Simulation summary

r²SCAN predicts that wurtzite AlN co-doped with Ca (16.7% of cation sites) and Zr (16.7% of cation sites) ((0001) film at +2% biaxial strain, one quasi-random Al32Ca8Zr8N48 cell) (remark: not checked against measurements) has a √(C$_{33}$^D/ρ) of 7.90 km/s.
r²SCAN+rVV10 on rev-vdW-DF2 geometries predicts that one Sb atom on free-standing monolayer 1H-TaS2 with one Ta vacancy (remark: this method missed its lab check; noisy, as this method makes the sheet falsely magnetic) has an adsorption energy at the most stable site, relative to the isolated atom (positive = bound) of 4.34 eV, a penetration transition-state energy vs. free atom of -3.07 eV, a lowest-energy-site energy with respect to an adatom on the pristine monolayer of -2.53 eV and a transition-state energy for passing through the sheet, relative to an adatom on the pristine sheet of -1.26 eV.
ωB97M-V/C-PCM//B3LYP-D4 gives the attack of aqueous F⁻ on the oxide of SiGe (modeled by the Ge(OH)$_{3}$-OSiH$_{3}$ cluster) with rupture of the Ge–O bond (3 further explicit waters, etchant at 1 mol/L, associative path) (remark: this method missed its lab check) a ΔG‡ at 25 °C (maximum rise in G from the reactants or any prior minimum) of 52.5 kJ/mol and a log10 of the reaction rate per bond in 1/s from the Eyring equation at 25 °C with 1 M etchant of 3.6.
r²SCAN with HSE06 band edges gives a silicon dopant on an oxygen site in wurtzite beryllium oxide (in the growth that favours it most, with chemical potentials relative to the elements of 0 eV for Si and -5.95 eV for O) (remark: an unsure finite-size correction; not checked against measurements) a defect formation energy ΔH$_{D}$,q (q = +4, E$_{F}$ = E$_{V}$) of -8.03 eV and a defect formation energy ΔH$_{D}$,q (q = +3, E$_{F}$ = E$_{V}$) of -3.21 eV.
r²SCAN+rVV10 predicts that hexagonal wurtzite Al$_{0.75}$Sc$_{0.25}$N with a cation-site Si fraction of 8.33% and an anion-site C fraction of 8.33% (stress-free, one quasi-random Al32Sc12Si4C4N44 cell, single domain) (remark: not checked against measurements) has an e$_{33}$ of 2.42 C m⁻², an e$_{31}$ of -0.73 C m⁻², an e$_{15}$ of -0.24 C m⁻² and a piezoelectric stress constant e$_{31}$,f of a clamped thin film of -1.99 C m⁻².
HSE06 at r²SCAN's lattice gives the carbon-fluorine pair (C$_{\mathrm{O}}$–F$_{\mathrm{O}}$) in m-hafnium oxide (charge +2, at a 3-fold site of O, C1 symmetry) a bond length r(C–O) in the defect centre of 1.448 Å and an average F–Hf bond length over 3 bonds to the defect F of 2.205 Å.
PBE0-D3(BJ) gives gaseous CrO2Cl2 a Cr-O bond length (central atom to ligand) of 1.536 Å, a Cr-Cl bond length (central atom to ligand) of 2.102 Å, an IAO partial charge of the central Cr atom of 1.30 e and an atoms-in-molecules (AIM) charge of the central Cr atom of 2.01 e.
HSE06 on r²SCAN geometries gives an O atom (neighbours In at 2.18 Å (which has 5 O), In at 2.20 Å (6 O), In at 2.28 Å (4 O), In at 2.30 Å (6 O); 5.05 Å from the defect) at an O vacancy (charge +1; the missing O was bonded to 2 In and 2 Zn; nearest metals In at 2.0 Å, Zn at 2.2 Å, Zn at 2.6 Å, In at 3.2 Å and In at 3.5 Å) in amorphous oxide with a metal composition of In:Ga:Zn = 4:2:3 (remark: not checked against measurements; a learned potential made the glass; it may ionize in a larger cell; this form is never the stable one in HSE06) a ¹⁷O isotropic hyperfine coupling constant of -102 MHz, a smallest-magnitude principal component of the oxygen-17 hyperfine interaction of -92.0 MHz, a ¹⁷O HFC tensor principal value of intermediate magnitude of -93.0 MHz and a ¹⁷O hyperfine tensor eigenvalue of greatest magnitude of -119 MHz.
B3LYP-D4/C-PCM with 12 explicit outer waters gives the aqueous species Hf(C$_{2}$O$_{4}$)(H$_{2}$O)$_{6}$²⁺ (square antiprismatic, singlet, ligand bound by 2 carboxyl O; ligand, in any protonation state: oxalate) an average Hf–O(carboxyl) bond length of 2.181 Å, a mean hafnium–oxygen distance for inner-sphere water ligands of 2.233 Å, a no. of H-bonds donated to outer H₂O of 10 and a n$_{HB}$ accepted from outer-shell waters of 2.
HSE gives interstitial H in amorphous In-Ga oxide (In:Ga = 2:1) (mean over 12 sites with 2 In around the site) (remark: a learned potential made the glass; not checked against measurements; in r2SCAN it would probably ionise first at some sites) an easiest single-hop barrier for hydrogen migration among the metal cations, charge state -1 of 0.85 eV.
r²SCAN+rVV10 predicts that the band of the symmetric N-H stretch of NH2 bonded to Si (2 modes per cell) at the reacting site after the step N-H* + Hf(NEtMe)4 → N-Hf(NEtMe)3* + HNEtMe on β-Si$_{3}$N$_{4}$(0001) surface terminated with 6.0 NH$_{2}$ and 6.0 NH per nm² (1.5 nm² cell) (remark: such values missed their lab check in r2SCAN+rVV10; the product may have lower forms) has an intensity-weighted band center in the harmonic approximation of 3501 cm^-1, a fundamental frequency in the Morse oscillator model of 3340 cm^-1 and a harmonic frequency with H replaced by D of 2531 cm^-1.
transition-state theory on optB88-vdW//r²SCAN+rVV10 predicts that the reaction O-H* + Ru(tmm)(CO)3 → O-Ru(CO)3(tmm·H)* (Ru(tmm)(CO)3 = tricarbonyl(trimethylenemethane)ruthenium) at a full inhibitor layer of bis(dimethylamino)dimethylsilane (bound by SiMe2(NMe2)2 + H* → SiC4H12N* + C2H7N; 3.1 per nm²), less one molecule per cell, on amorphous Ta$_{2}$O$_{5}$ with 4.7 OH/nm² (1.27 nm² cell, gas at 10 Pa) (remark: not checked against measurements; from a constrained structure, not a true saddle; one patch of a glass that a learned potential made; the product can fall back, so it assumes a further step that takes 1 s; the slab has a lower form; with estimated vibrations) has a log10 of the site-normalised net rate (s⁻¹) at 150 °C, parallel reactions not considered of -9.8, a log10 of the site-normalised net rate (s⁻¹) at 250 °C, parallel reactions not considered of -10.7 and a log10 of the site-normalised net rate (s⁻¹) at 350 °C, parallel reactions not considered of -11.3.
RPBE//PBE0-D3(BJ) predicts that the gas-phase reaction N(CH3)3 → CH3N(CH2)CH3 + H (remark: not checked against measurements) has a ΔH_298K of reaction of 353.5 kJ/mol.
r²SCAN+rVV10 predicts that F$_{2}$ on O-terminated TiN(111), with 1 ML O in the next-layer N sites and 1/3 of the O atoms capped by H (coverage 1.08 per nm², reacted: split into 2 × F (on Ti), 1 F-F bond opened) (remark: an idealized termination) has a closest bonding distance of adsorbate F to surface Ti of 1.80 Å and a d$_{min}$(H···F) for O-H···F hydrogen bonds donated by the surface of 1.82 Å.
r²SCAN+rVV10//rev-vdW-DF2 gives HN(CH$_{3}$)$_{2}$* → N(CH$_{3}$)$_{2}$* + H* on the Si-terminated C54-TiSi$_{2}$(111) surface (remark: the same calculation in rev-vdW-DF2 missed its lab check) a forward barrier E$_{a}$,fwd, referenced to the adsorbed reactant of 0.99 eV and a transition-state level on the energy profile, with the gas-phase reactant as zero of -0.04 eV.
r²SCAN+rVV10 predicts that La-doped wurtzite Al$_{0.75}$Sc$_{0.25}$N with La on 12.5% of cation sites (stress-free, one quasi-random Al30Sc12La6N48 cell, single domain) (remark: not checked against measurements) has an e$_{33}$ of 2.20 C m⁻², an e$_{31}$ of -0.73 C m⁻², an e$_{15}$ of -0.46 C m⁻² and a piezoelectric stress constant e$_{31}$,f of a clamped thin film of -1.89 C m⁻².
optB88-vdW//r²SCAN+rVV10 predicts that MoO2Cl2 adsorbed on a full inhibitor layer of thiophene (bound by thiophene → C4H4S*; 2.6 per nm²) on clean Mo(110) surface (1.54 nm² cell) (remark: not checked against measurements) has a molecular adsorption energy, E(surface + molecule) − E(surface) − E(molecule) of -2.07 eV.
r²SCAN+rVV10+SOC predicts that a single Cl-for-S substitution in a freestanding 2H-MoS$_{2}$ monolayer strained in plane to ε$_{xx}$ = ε$_{yy}$ = +4% (remark: depends on the cell's size; a carrier spreads over the cell; such values missed their lab check) has an E(+/0) - E$_{VBM}$ of 0.45 eV, an E$_{CBM}$ - E(+/0) of 0.43 eV and an ε(+1/0) vs. vacuum of -5.45 eV.
r²SCAN+rVV10 predicts that a freestanding Hf$_{0.5}$Zr$_{0.5}$O$_{2}$ membrane with (001) faces and 6 cation layers, derived from the tetragonal P42/nmc polymorph (indexed on a 3.6 × 3.6 × 5.2 Å cell, Hf and Zr in alternate planes, with 2 H2O taken up on each face per 26 Å² cell) (remark: not checked against measurements; it may have no barrier to the lower form; only metastable) has a cation sublattice layer spacing L1–L2 (L1 at the surface, both faces averaged) of 2.662 Å, a cation sublattice layer spacing L2–L3 (L1 at the surface, both faces averaged) of 2.639 Å and a cation sublattice layer spacing L3–L4 (L1 at the surface, both faces averaged) of 2.597 Å.
transition-state theory on RPBE with r²SCAN+rVV10's prefactor predicts that a single Co adatom on Cu(100) under 1.5% of biaxial compression (remark: not checked against measurements; the prefactor is assumed, and may be tenfold off) has a site-exchange rate per path with a top-layer atom, 25 °C of 0.019 s⁻¹, a site-exchange rate per path with a top-layer atom, 100 °C of 14 s⁻¹, a site-exchange rate per path with a top-layer atom, 250 °C of 26000 s⁻¹ and a site-exchange rate per path with a top-layer atom, 400 °C of 1.7e+06 s⁻¹.
HSE06-D3(BJ)//r²SCAN+rVV10 gives the reaction Ga (adatom) + Al (top layer) → Ga (top layer) + Al (adatom) (an adatom's exchange into the top layer) on clean AlAs (110) (1.36 nm² cell) (remark: not checked against measurements) a ΔE$_{rxn}$ of 0.62 eV.
LAK on r²SCAN geometries predicts that a Zn atom (bonded to 6 O; 3.48 Å from the defect) at an O vacancy (charge 0; the missing O was bonded to 2 In, 1 Ga and 1 Zn; nearest metals Zn at 1.8 Å, In at 1.8 Å, Ga at 2.3 Å, In at 2.6 Å and Zn at 3.3 Å) in amorphous oxide with a metal composition of In:Ga:Zn = 1:3:6 (remark: such values missed their lab check; a learned potential made the glass; it may ionize in a larger cell; the sign means little, as η is near 1) has a ⁶⁷Zn NMR quadrupolar coupling parameter C_Q of -20.5 MHz.
HSE gives H_i near the Al$_{2}$O$_{3}$/GaN(0001) interface (3.7 Å into the amorphous Al2O3 from interface 1, the Ga face, (0001), of GaN against Al2O3, bonded to 1 O at charge +1, bonded to 1 Al at charge -1, Fermi level at the VBM of GaN, against H2 molecules) (remark: one site in one model; its depth differs with its charge; not checked against measurements) a ΔH$_{f}$ (q = +1) of -2.19 eV.
LAK ΔSCF on r²SCAN geometries predicts that the metal atom (of those within 4 Å) whose 1s level changes most at interstitial H (charge +1) in amorphous InGaZnO4 (remark: not checked against measurements; a learned potential made the glass; without the cell's charged background, about 0.2 eV higher per unit of positive charge; some sites include a lasting rearrangement of the glass) has a mean Ga 2p core-level binding-energy shift over 25 Ga sites (relative to the Ga mean in the defect-free film) of 0.30 eV, a min. ΔBE(Ga 2p) (25 Ga sites, vs. mean Ga BE of the defect-free film) of -0.15 eV, a highest gallium 2p binding-energy shift among the 25 sites occupied by gallium, with that element's mean in the defect-free film taken as zero of 0.66 eV, a mean Ga 2p core-level binding-energy shift over the 17 sites bonded to 4 O (relative to the Ga mean in the defect-free film) of 0.33 eV, a mean Ga 2p core-level binding-energy shift over the 8 sites bonded to 5 O (relative to the Ga mean in the defect-free film) of 0.23 eV and a mean In 3d core-level binding-energy shift over 11 In sites (relative to the In mean in the defect-free film) of 0.21 eV.
harmonic transition-state theory on r²SCAN+rVV10//rev-vdW-DF2 predicts that the reaction Ir(acac)(CO)2* → Ir(acac)(CO)* + CO* on Si-terminated IrSi(011) (axes b < a < c) precovered with 6.4 Cl per nm² (1.57 nm² cell, acac: acetylacetonate) (remark: the same calculation in rev-vdW-DF2 missed its lab check on clean surfaces' barriers; the surface itself rearranges; the layer rearranges into a higher form than its reference, and a lower one may exist; may be too fast, as any rise to the separated fragments isn't counted) has a log10(k$_{f}$/s⁻¹) at 200 °C of 8.8, a log10(k$_{f}$/s⁻¹) at 300 °C of 9.5, a log10(k$_{f}$/s⁻¹) at 400 °C of 10.0 and a log₁₀ of the reaction probability per gas-surface collision at 300 °C, without blocking by the layer of 0.0.
rev-vdW-DF2 predicts that the conversion of adsorbed CH$_{2}$C(O)O and adsorbed oxygen into adsorbed CHC(O)O and adsorbed OH on Ir(111) has a d(C–H) at the transition state for the bond being cleaved of 1.46 Å, a transition-state H–O distance for the bond being formed of 1.16 Å, a modulus of the imaginary harmonic frequency of the transition structure on a rigid slab of 1217 cm^-1, a net charge on the adsorbate at the saddle point (Bader partitioning) of -1.26 e and a ΔZPE‡ (forward) of -0.17 eV.
ωB97X-D3(BJ) gives gaseous MoH4 (name: molybdenum tetrahydride) a Mo Hirshfeld charge of 0.54 e, a net charge on each H atom from Hirshfeld population analysis of -0.14 e, a Hirshfeld spin population on the Mo atom of 1.95 and an unpaired spin population on each hydrogen from Hirshfeld analysis of 0.01.
rev-vdW-DF2 gives adsorbed O$_{2}$ on Al/Rh-terminated RhAl(110) (remark: this method missed its lab check on binding energies; some starts fell apart, so it may be short-lived) a ΔG of adsorption at 200 °C and a pressure of 10 Pa, harmonic adsorbate model of -0.31 eV, a ΔG of adsorption at 300 °C and a pressure of 10 Pa, harmonic adsorbate model of -0.07 eV and a ΔG of adsorption at 400 °C and a pressure of 10 Pa, harmonic adsorbate model of 0.18 eV.
r²SCAN+rVV10 predicts that the band of the bend of OH bonded to Hf and Si (mixed with the bend of OH bonded to Si; motion of the slab's own bonds; the higher in wavenumber of 2 such; 2 modes per cell) at the reacting site before the step Hf-O-H* + ZrCl4 → Hf-O-ZrCl3* + HCl (earlier: HfCl4 binds at O-H and loses Cl as HCl, then H2O replaces the grafted group's Cl with OH, releasing HCl (three times)) on (101)-oriented alpha-cristobalite SiO$_{2}$ with 4.9 Q3 Si-OH surface sites per nm² (1.6 nm² cell) has a participation of the named motion in the band of 40 %.
r²SCAN-D4//ωB97X-D3(BJ) predicts that gaseous Rh(MeCp)(cod) (name: (1,5-cyclooctadiene)(methylcyclopentadienyl)rhodium) (remark: not checked against measurements; the ion is at best metastable) has an adiabatic electron affinity E$_{ea}$ of -0.20 eV and a vertical electron detachment energy of the anion of 0.22 eV.
PBE0-D3(BJ)/SMD//B3LYP-D4 predicts that the aqueous cleavage of the Ge-O bond of GeH3-OH by H2O2 (keeping its O-O bond) (3 further explicit waters, etchant at 1 mol/L, associative path) (remark: this method missed its lab check; no saddle was found, so a constrained structure stands in for it) has a Gibbs free energy of TS2 (Ge–O bond cleavage) relative to the separated reactants at 25 °C of 32.5 kJ/mol.
ωB97X-D3(BJ) predicts that the reactant complex of the gas-phase oxidative addition RhCl(CO) + NH3 → RhH(NH2)Cl(CO) (triplet) has a d(N–H) for the bond broken by the reaction of 1.02 Å, a N-H MBO (bond broken on reaction) of 0.97, a Rh–N separation for the bond created by the reaction of 2.30 Å, a Rh-N Mayer bond order (bond formed by the reaction) of 0.31, a Rh–H separation for the bond created by the reaction of 2.66 Å and a Rh-H Mayer bond order (bond formed by the reaction) of 0.00.